{"compound": "aqueous cleavage of the Si-O bond of SiH2(SiH3)-OH (a cluster model of silicon) by OH⁻", "system": "3 further explicit waters, etchant at 1 mol/L, associative path", "method": "ωB97M-V/C-PCM//B3LYP-D4", "remark": "this method missed its lab check", "Gibbs energy of the reactant complex relative to the separated reactants (25 °C) [kJ/mol]": -14.5, "Gibbs energy of the first transition state relative to the separated reactants (Si-O forms, 25 °C) [kJ/mol]": 33.5, "Gibbs energy of the intermediate relative to the separated reactants (adduct, 25 °C) [kJ/mol]": 7.1, "Gibbs energy of the second transition state relative to the separated reactants (Si-O breaks, 25 °C) [kJ/mol]": 31.0, "Gibbs energy of the product complex relative to the separated reactants (25 °C) [kJ/mol]": -17.3}
{"compound": "the aqueous cleavage of the Si-O bond of SiF3-OTi(OH)3 (a cluster model of a silicate of Ti) by water", "system": "3 further explicit waters, in pure water, associative path", "method": "PBE0-D3(BJ)/SMD//B3LYP-D4", "remark": "this method missed its lab check; includes the metal's uptake of water; the metal may hold too few waters; forms with a further bridge, which can be much lower, were left out", "Gibbs energy of the reactant complex relative to the separated reactants (25 °C) [kJ/mol]": 7.0, "Gibbs energy of the first transition state relative to the separated reactants (Si-O forms and H transfer, 25 °C) [kJ/mol]": 39.6, "Gibbs energy of the first intermediate relative to the separated reactants (adduct, 25 °C) [kJ/mol]": 1.4, "Gibbs energy of the second transition state relative to the separated reactants (H transfer, 25 °C) [kJ/mol]": 27.8, "Gibbs energy of the second intermediate relative to the separated reactants (adduct, 25 °C) [kJ/mol]": 26.7, "Gibbs energy of the product complex relative to the separated reactants (25 °C) [kJ/mol]": 10.1}
{"compound": "the aqueous cleavage of the Si-O bond of Si(NH2)3-OSiH3 (a cluster model of silicon oxynitride) by water (helped by NH3)", "system": "3 further explicit waters, etchant at 1 mol/L, associative path", "method": "LC-ωPBE-D3(BJ)/SMD//B3LYP-D4", "remark": "this method missed its lab check", "Gibbs energy of the reactant complex relative to the separated reactants (25 °C) [kJ/mol]": 16.9, "Gibbs energy of the first transition state relative to the separated reactants (Si-O forms and H transfer, 25 °C) [kJ/mol]": 42.6, "Gibbs energy of the first intermediate relative to the separated reactants (adduct, 25 °C) [kJ/mol]": 43.5, "Gibbs energy of the second intermediate relative to the separated reactants (adduct, 25 °C) [kJ/mol]": -10.4, "Gibbs energy of the third transition state relative to the separated reactants (Si-O breaks, 25 °C) [kJ/mol]": 59.7, "Gibbs energy of the product complex relative to the separated reactants (25 °C) [kJ/mol]": -18.6}
{"compound": "Si–O bond cleavage in the silicon oxynitride cluster model Si(NH2)(OH)2-OSiH3 by H2PO4⁻ in aqueous solution", "system": "3 further explicit waters, etchant at 1 mol/L, associative path", "method": "ωB97M-V/C-PCM//B3LYP-D4", "remark": "this method missed its lab check", "Gibbs energy of the reactant complex relative to the separated reactants (25 °C) [kJ/mol]": 17.9, "Gibbs energy of the first transition state relative to the separated reactants (Si-O forms and H transfer, 25 °C) [kJ/mol]": 36.2, "Gibbs energy of the intermediate relative to the separated reactants (adduct, 25 °C) [kJ/mol]": -33.2, "Gibbs energy of the second transition state relative to the separated reactants (Si-O breaks and H transfer, 25 °C) [kJ/mol]": 44.7, "Gibbs energy of the product complex relative to the separated reactants (25 °C) [kJ/mol]": 39.7}
{"compound": "Si-N bond scission by aqueous H3PO4 in SiF3-NHSiH3 (a model cluster for Si3N4)", "system": "6 further explicit waters, etchant at 1 mol/L, associative path", "method": "ωB97M-V/C-PCM//B3LYP-D4", "remark": "this method missed its lab check", "Gibbs energy of the reactant complex relative to the separated reactants (25 °C) [kJ/mol]": 47.6, "Gibbs energy of the first transition state relative to the separated reactants (Si-O forms, 25 °C) [kJ/mol]": 52.5, "Gibbs energy of the first intermediate relative to the separated reactants (adduct, 25 °C) [kJ/mol]": 31.7, "Gibbs energy of the second transition state relative to the separated reactants (H transfer, 25 °C) [kJ/mol]": 36.6, "Gibbs energy of the second intermediate relative to the separated reactants (adduct, 25 °C) [kJ/mol]": 11.8, "Gibbs energy of the third transition state relative to the separated reactants (Si-O forms, 25 °C) [kJ/mol]": 23.2}
{"compound": "aqueous scission of the Si-Si bond in Si(OH)2-Si by HF together with H3O⁺ on the edge of a 10-atom silicon cage terminated with H, a cluster model of Si (100)", "system": "3 further explicit waters, etchant at 1 mol/L, its parts already together, associative path", "method": "PBE0-D3(BJ)/SMD//B3LYP-D4", "remark": "this method missed its lab check", "Gibbs energy of the reactant complex relative to the separated reactants (25 °C) [kJ/mol]": 18.9, "Gibbs energy of the first transition state relative to the separated reactants (Si-F forms and 2 H transfers, 25 °C) [kJ/mol]": 75.8, "Gibbs energy of the intermediate relative to the separated reactants (adduct, 25 °C) [kJ/mol]": 66.2, "Gibbs energy of the second transition state relative to the separated reactants (Si-Si breaks and 3 H transfers, 25 °C) [kJ/mol]": 87.5, "Gibbs energy of the product complex relative to the separated reactants (25 °C) [kJ/mol]": -62.5}
{"compound": "aqueous-phase scission of the titanium–oxygen bond in TiF3-OTi(OH)3 (a molecular model for TiO2) by the F⁻ ion", "system": "3 further explicit waters, etchant at 1 mol/L, a path on which the metal first binds the new group", "method": "ωB97M-V/C-PCM//B3LYP-D4", "remark": "this method missed its lab check; includes the metal's uptake of water; the metal may hold too few waters; forms with a further bridge, which can be much lower, were left out", "Gibbs energy of the reactant complex relative to the separated reactants (25 °C) [kJ/mol]": -64.5, "Gibbs energy of the first transition state relative to the separated reactants (Ti-F forms and H transfer, 25 °C) [kJ/mol]": -37.3}
{"compound": "reaction in which Br2 in water oxidizes the aluminum–antimony bond of the AlSb model cluster AlCl2(H2O)-SbH2", "system": "3 further explicit waters, etchant at 1 mol/L, one-step oxidation", "method": "PBE0-D3(BJ)/SMD//B3LYP-D4", "remark": "this method missed its lab check; includes the metal's uptake of water; the metal may hold too few waters", "Gibbs energy of the reactant complex relative to the separated reactants (25 °C) [kJ/mol]": -10.1, "Gibbs energy of the product complex relative to the separated reactants (25 °C) [kJ/mol]": -330.2}
{"compound": "breaking of the B-O bond in [B(OH)3-OSiH3]⁻ by HF in aqueous solution, with the anion as a cluster model of borosilicate glass", "system": "3 further explicit waters, etchant at 1 mol/L, dissociative path", "method": "PBE0-D3(BJ)/SMD//B3LYP-D4", "remark": "this method missed its lab check", "Gibbs energy of the reactant complex relative to the separated reactants (25 °C) [kJ/mol]": -0.8, "Gibbs energy of the first transition state relative to the separated reactants (B-O breaks, 25 °C) [kJ/mol]": 18.9, "Gibbs energy of the intermediate relative to the separated reactants (with the bond broken and nothing in its place, 25 °C) [kJ/mol]": -29.8, "Gibbs energy of the second transition state relative to the separated reactants (B-F forms, 25 °C) [kJ/mol]": 10.7, "Gibbs energy of the product complex relative to the separated reactants (25 °C) [kJ/mol]": -11.5}
{"compound": "the aqueous cleavage of the Ge-O bond of Ge(OH)3-OSiH3 (a cluster model of SiGe's oxide) by OH⁻", "system": "1 further explicit water, etchant at 1 mol/L, associative path", "method": "ωB97M-V/SMD//B3LYP-D4", "remark": "this method missed its lab check; with so few waters the separated reactants lie too high, so the etchant seems too reactive", "Gibbs energy of the reactant complex relative to the separated reactants (25 °C) [kJ/mol]": -27.3, "Gibbs energy of the first transition state relative to the separated reactants (Ge-O forms and 2 H transfers, 25 °C) [kJ/mol]": 2.4, "Gibbs energy of the intermediate relative to the separated reactants (adduct, 25 °C) [kJ/mol]": -54.4, "Gibbs energy of the second transition state relative to the separated reactants (Ge-O breaks, 25 °C) [kJ/mol]": -21.6, "Gibbs energy of the product complex relative to the separated reactants (25 °C) [kJ/mol]": -33.2}
{"compound": "the aqueous cleavage of the Si-O bond of Si(CH3)2(OH)-OSiH3 (a cluster model of a low-k organosilicate) by two HF", "system": "3 further explicit waters, etchant at 1 mol/L, its parts already together, associative path", "method": "r2SCAN-D4/SMD//B3LYP-D4", "remark": "this method missed its lab check", "Gibbs energy of the reactant complex relative to the separated reactants (25 °C) [kJ/mol]": 20.0, "Gibbs energy of the first transition state relative to the separated reactants (Si-F forms and 4 H transfers, 25 °C) [kJ/mol]": 71.7, "Gibbs energy of the intermediate relative to the separated reactants (adduct, 25 °C) [kJ/mol]": 54.1, "Gibbs energy of the second transition state relative to the separated reactants (Si-O breaks and 2 H transfers, 25 °C) [kJ/mol]": 69.3, "Gibbs energy of the product complex relative to the separated reactants (25 °C) [kJ/mol]": 8.9}
{"compound": "the aqueous cleavage of the Ga-O bond of Ga(OH)2(H2O)-OZn(OH)(H2O)2 (a cluster model of an oxide of In, Ga, Zn or Sn, such as IGZO or ITO) by H3PO4", "system": "3 further explicit waters, etchant at 1 mol/L, direct path with no adduct", "method": "ωB97M-V/C-PCM//B3LYP-D4", "remark": "this method missed its lab check; includes the metal's uptake of water; the metal may hold too few waters; forms with a further bridge, which can be much lower, were left out", "Gibbs energy of the reactant complex relative to the separated reactants (25 °C) [kJ/mol]": -63.7, "Gibbs energy of the transition state relative to the separated reactants (Ga-O forms, Ga-O breaks and H transfer, 25 °C) [kJ/mol]": -16.8, "Gibbs energy of the product complex relative to the separated reactants (25 °C) [kJ/mol]": -73.6}